First-principles data

tetragonal BaIr₂Sn₂ in P4/nmm by DFT-PBEsol => V/N 22.7 Å^3/atom